DFT results

binary-encounter-Bethe (BEB) theory on Hartree-Fock orbitals with an ωB97M-V threshold predicts that gaseous CdBr (name: cadmium monobromide) (remark: not checked against measurements) has a total electron-impact ionization cross section at the peak of 8.68 Å² and an electron ionization (EI) cross-section peak energy of 63 eV.
binary-encounter-Bethe (BEB) theory on Hartree-Fock orbitals with an ωB97M-V threshold gives gaseous HCS (name: thioformyl radical) a total electron-impact ionization cross section at the peak of 5.76 Å².
binary-encounter-Bethe (BEB) theory on Hartree-Fock orbitals with an ωB97M-V threshold gives gaseous Sn(NEtMe)3 (name: tris(ethylmethylamido)tin) (remark: not checked against measurements) a total electron-impact ionization cross section at the peak of 34.7 Å² and an electron ionization (EI) cross-section peak energy of 74 eV.
binary-encounter-Bethe (BEB) theory on Hartree-Fock orbitals with an ωB97M-V threshold predicts that gaseous InMe2(NMe2) (name: (dimethylamido)dimethylindium) (remark: not checked against measurements) has a total electron-impact ionization cross section at the peak of 18.3 Å² and an electron ionization (EI) cross-section peak energy of 74 eV.
binary-encounter-Bethe (BEB) theory on Hartree-Fock orbitals with an ωB97M-V threshold gives gaseous GeH3(OiPr) (name: isopropoxygermane) (remark: not checked against measurements) a total electron-impact ionization cross section at the peak of 13.6 Å² and an electron ionization (EI) cross-section peak energy of 76 eV.
binary-encounter-Bethe (BEB) theory on Hartree-Fock orbitals with an ωB97M-V threshold predicts that gaseous MoO2Cl(NH2) (name: amidochlorodioxomolybdenum) (remark: not checked against measurements; Hartree-Fock's electronic state may differ from DFT's) has a total electron-impact ionization cross section at the peak of 11.2 Å² and an electron ionization (EI) cross-section peak energy of 88 eV.
binary-encounter-Bethe (BEB) theory on Hartree-Fock orbitals with an ωB97M-V threshold predicts that gaseous MgCl(NMe2) (name: chloro(dimethylamido)magnesium) (remark: not checked against measurements) has a total electron-impact ionization cross section at the peak of 13.9 Å² and an electron ionization (EI) cross-section peak energy of 69 eV.
binary-encounter-Bethe (BEB) theory on Hartree-Fock orbitals with an ωB97M-V threshold gives gaseous SeS (name: selenium monosulfide) (remark: not checked against measurements) a total electron-impact ionization cross section at the peak of 7.84 Å² and an electron ionization (EI) cross-section peak energy of 58 eV.
binary-encounter-Bethe (BEB) theory on Hartree-Fock orbitals with an ωB97M-V threshold predicts that gaseous TeCl(NCO) (name: chloro(isocyanato)tellurium) (remark: not checked against measurements) has a total electron-impact ionization cross section at the peak of 11.3 Å² and an electron ionization (EI) cross-section peak energy of 74 eV.
binary-encounter-Bethe (BEB) theory on Hartree-Fock orbitals with an ωB97M-V threshold gives gaseous SiH3(NH2) (name: aminosilane) (remark: not checked against measurements) a total electron-impact ionization cross section at the peak of 6.85 Å² and an electron ionization (EI) cross-section peak energy of 69 eV.
binary-encounter-Bethe (BEB) theory on Hartree-Fock orbitals with an ωB97M-V threshold predicts that gaseous C2HCl3 (name: trichloroethylene) has a total electron-impact ionization cross section at the peak of 12.7 Å².
binary-encounter-Bethe (BEB) theory on Hartree-Fock orbitals with an ωB97M-V threshold predicts that gaseous MoOBr4 (name: tetrabromooxomolybdenum) (remark: not checked against measurements; Hartree-Fock's electronic state may differ from DFT's) has a total electron-impact ionization cross section at the peak of 19.6 Å² and an electron ionization (EI) cross-section peak energy of 68 eV.
binary-encounter-Bethe (BEB) theory on Hartree-Fock orbitals with an ωB97M-V threshold gives gaseous B(NH2) (name: amidoboron) (remark: not checked against measurements) a total electron-impact ionization cross section at the peak of 4.62 Å² and an electron ionization (EI) cross-section peak energy of 69 eV.
binary-encounter-Bethe (BEB) theory on Hartree-Fock orbitals with an ωB97M-V threshold predicts that gaseous AlMe(iPr) (name: isopropyl(methyl)aluminium) (remark: not checked against measurements) has a total electron-impact ionization cross section at the peak of 15.0 Å² and an electron ionization (EI) cross-section peak energy of 66 eV.
binary-encounter-Bethe (BEB) theory on Hartree-Fock orbitals with an ωB97M-V threshold predicts that gaseous RuOF4 (name: tetrafluorooxoruthenium) (remark: not checked against measurements; its ionization threshold is unsure; Hartree-Fock's electronic state may differ from DFT's) has a total electron-impact ionization cross section at the peak of 8.31 Å² and an electron ionization (EI) cross-section peak energy of 124 eV.
binary-encounter-Bethe (BEB) theory on Hartree-Fock orbitals with an ωB97M-V threshold predicts that gaseous BMe(OEt) (name: ethoxo(methyl)boron) (remark: not checked against measurements) has a total electron-impact ionization cross section at the peak of 11.6 Å² and an electron ionization (EI) cross-section peak energy of 78 eV.
binary-encounter-Bethe (BEB) theory on Hartree-Fock orbitals with an ωB97M-V threshold predicts that gaseous SiMeBr2 (name: dibromo(methyl)silicon) (remark: not checked against measurements) has a total electron-impact ionization cross section at the peak of 13.8 Å² and an electron ionization (EI) cross-section peak energy of 63 eV.
binary-encounter-Bethe (BEB) theory on Hartree-Fock orbitals with an ωB97M-V threshold gives gaseous W(PF3)3 (name: tris(trifluorophosphine)tungsten) (remark: not checked against measurements; Hartree-Fock's electronic state may differ from DFT's) a total electron-impact ionization cross section at the peak of 20.6 Å² and an electron ionization (EI) cross-section peak energy of 101 eV.
binary-encounter-Bethe (BEB) theory on Hartree-Fock orbitals with an ωB97M-V threshold gives gaseous InHF (name: fluorohydridoindium) (remark: not checked against measurements) a total electron-impact ionization cross section at the peak of 5.29 Å² and an electron ionization (EI) cross-section peak energy of 91 eV.
binary-encounter-Bethe (BEB) theory on Hartree-Fock orbitals with an ωB97M-V threshold gives gaseous SnCl4(PH3) (name: tetrachloro(phosphine)tin) (remark: not checked against measurements) a total electron-impact ionization cross section at the peak of 19.6 Å² and an electron ionization (EI) cross-section peak energy of 68 eV.
binary-encounter-Bethe (BEB) theory on Hartree-Fock orbitals with an ωB97M-V threshold gives gaseous GeF2(NH2) (name: amidodifluorogermanium) (remark: not checked against measurements) a total electron-impact ionization cross section at the peak of 6.82 Å² and an electron ionization (EI) cross-section peak energy of 96 eV.
binary-encounter-Bethe (BEB) theory on Hartree-Fock orbitals with an ωB97M-V threshold gives gaseous SiF2(SH) (name: difluoro(sulfanyl)silicon) (remark: not checked against measurements) a total electron-impact ionization cross section at the peak of 7.86 Å² and an electron ionization (EI) cross-section peak energy of 82 eV.
binary-encounter-Bethe (BEB) theory on Hartree-Fock orbitals with an ωB97M-V threshold gives gaseous BEtCl (name: chloro(ethyl)boron) (remark: not checked against measurements) a total electron-impact ionization cross section at the peak of 10.5 Å² and an electron ionization (EI) cross-section peak energy of 72 eV.
binary-encounter-Bethe (BEB) theory on Hartree-Fock orbitals with an ωB97M-V threshold gives gaseous AsMe2Ph (name: dimethyl(phenyl)arsine) (remark: not checked against measurements) a total electron-impact ionization cross section at the peak of 22.9 Å² and an electron ionization (EI) cross-section peak energy of 69 eV.